DFT results

CsZn2(BO3)Cl2 (space group R32, #155) by r²SCAN => bulk-to-shear modulus ratio 2.71, longitudinal sound velocity v_L 4.17 km s⁻¹, S-wave velocity V_S 2.07 km s⁻¹, Debye velocity 2.33 km s⁻¹, θ_D 243 K, minimum lattice contribution to the thermal conductivity 0.57 W/m-K
FePd2Ag (space group P4/mmm) by r²SCAN (remark: metallic, and in good metals electrons carry most of the heat) => bulk-to-shear modulus ratio 2.96, longitudinal sound velocity v_L 4.58 km s⁻¹, S-wave velocity V_S 2.21 km s⁻¹, Debye velocity 2.48 km s⁻¹, θ_D 299 K, minimum lattice contribution to the thermal conductivity 0.82 W/m-K
C34H42Cl2N2 (space group P-1, #2) by r²SCAN+rVV10 => bulk-to-shear modulus ratio 2.05, longitudinal sound velocity v_L 3.77 km s⁻¹, S-wave velocity V_S 2.05 km s⁻¹, Debye velocity 2.29 km s⁻¹, θ_D 334 K, minimum lattice contribution to the thermal conductivity 1.1 W/m-K
Rh2ZrAl (space group I4/mmm, #139) by r²SCAN (remark: metallic, and in good metals electrons carry most of the heat) => bulk-to-shear modulus ratio 2.57, longitudinal sound velocity v_L 5.87 km s⁻¹, S-wave velocity V_S 2.97 km s⁻¹, Debye velocity 3.33 km s⁻¹, θ_D 397 K, minimum lattice contribution to the thermal conductivity 1.1 W/m-K
potassium octafluorotantalate(V) (space group P6_3mc, #186) by r²SCAN => bulk-to-shear modulus ratio 2.30, longitudinal sound velocity v_L 3.57 km s⁻¹, S-wave velocity V_S 1.87 km s⁻¹, Debye velocity 2.09 km s⁻¹, θ_D 251 K, minimum lattice contribution to the thermal conductivity 0.66 W/m-K
ScTaO4 (space group P21/c) by r²SCAN => bulk-to-shear modulus ratio 1.99, longitudinal sound velocity v_L 7.25 km s⁻¹, S-wave velocity V_S 3.98 km s⁻¹, Debye velocity 4.44 km s⁻¹, θ_D 579 K, minimum lattice contribution to the thermal conductivity 1.6 W/m-K
La4Zn3In (space group R-3m, #166) by r²SCAN (remark: metallic, and in good metals electrons carry most of the heat) => bulk-to-shear modulus ratio 2.18, longitudinal sound velocity v_L 3.44 km s⁻¹, S-wave velocity V_S 1.84 km s⁻¹, Debye velocity 2.05 km s⁻¹, θ_D 202 K, minimum lattice contribution to the thermal conductivity 0.43 W/m-K
Ag2GaAl4 (space group R-3m) by r²SCAN (remark: metallic, and in good metals electrons carry most of the heat) => bulk-to-shear modulus ratio 3.02, longitudinal sound velocity v_L 4.86 km s⁻¹, S-wave velocity V_S 2.33 km s⁻¹, Debye velocity 2.62 km s⁻¹, θ_D 307 K, minimum lattice contribution to the thermal conductivity 0.82 W/m-K
Cu4AgAu5 (space group P4/mmm, #123) by r²SCAN (remark: metallic, and in good metals electrons carry most of the heat) => bulk-to-shear modulus ratio 5.16, longitudinal sound velocity v_L 3.57 km s⁻¹, S-wave velocity V_S 1.40 km s⁻¹, Debye velocity 1.59 km s⁻¹, θ_D 191 K, minimum lattice contribution to the thermal conductivity 0.58 W/m-K
Ba2(C2HO4)2(C2O4)·2H2O (space group P2_1/c, #14) by r²SCAN+rVV10 => bulk-to-shear modulus ratio 3.53, longitudinal sound velocity v_L 3.91 km s⁻¹, S-wave velocity V_S 1.77 km s⁻¹, Debye velocity 2.00 km s⁻¹, θ_D 262 K, minimum lattice contribution to the thermal conductivity 0.80 W/m-K
PtCrTe4 (space group P2/m, #10) by r²SCAN+rVV10 (remark: metallic, and in good metals electrons carry most of the heat) => bulk-to-shear modulus ratio 2.34, longitudinal sound velocity v_L 3.00 km s⁻¹, S-wave velocity V_S 1.57 km s⁻¹, Debye velocity 1.75 km s⁻¹, θ_D 177 K, minimum lattice contribution to the thermal conductivity 0.39 W/m-K
Pd2CuGa6 (space group P-3m1, #164) by r²SCAN (remark: metallic, and in good metals electrons carry most of the heat) => bulk-to-shear modulus ratio 3.96, longitudinal sound velocity v_L 4.28 km s⁻¹, S-wave velocity V_S 1.86 km s⁻¹, Debye velocity 2.10 km s⁻¹, θ_D 244 K, minimum lattice contribution to the thermal conductivity 0.68 W/m-K
ScPtGaAl (space group C2/m) by r²SCAN (remark: metallic, and in good metals electrons carry most of the heat) => bulk-to-shear modulus ratio 2.05, longitudinal sound velocity v_L 5.06 km s⁻¹, S-wave velocity V_S 2.75 km s⁻¹, Debye velocity 3.07 km s⁻¹, θ_D 355 K, minimum lattice contribution to the thermal conductivity 0.89 W/m-K
FeSc2TiO6 (space group P1, #1) by r²SCAN+U => bulk-to-shear modulus ratio 2.54, longitudinal sound velocity v_L 8.01 km s⁻¹, S-wave velocity V_S 4.07 km s⁻¹, Debye velocity 4.56 km s⁻¹, θ_D 608 K, minimum lattice contribution to the thermal conductivity 1.8 W/m-K
FeNiAl2 (space group Fm-3m, #225) by r²SCAN (remark: metallic, and in good metals electrons carry most of the heat) => bulk-to-shear modulus ratio 1.41, longitudinal sound velocity v_L 7.02 km s⁻¹, S-wave velocity V_S 4.24 km s⁻¹, Debye velocity 4.68 km s⁻¹, θ_D 612 K, minimum lattice contribution to the thermal conductivity 1.7 W/m-K
CuTaO3F (space group P-1) by r²SCAN => bulk-to-shear modulus ratio 2.06, longitudinal sound velocity v_L 4.78 km s⁻¹, S-wave velocity V_S 2.59 km s⁻¹, Debye velocity 2.90 km s⁻¹, θ_D 371 K, minimum lattice contribution to the thermal conductivity 1.0 W/m-K